Calculated properties

the gas-phase silylation Ru(Me-amd)2(CO)2 + SiH2Cl2 → Ru(Me-amd)(SiHCl2)(CO)2 + HMe-amd, HMe-amd: N,N'-dimethylacetamidine, Me-amd: N,N'-dimethylacetamidinate / ωB97X-D3(BJ) / Ru–N bond distance (reacting bond, first reactant): 2.09 Å / Mayer bond index for the Ru-N bond that reacts in the first reactant: 1.02 / Hirshfeld stockholder charge of the first reactant's ruthenium atom: 0.42 e / reacting H-Si bond distance in reactant 2: 1.47 Å / Mayer bond order of the reacting H-Si bond in the second reactant: 0.94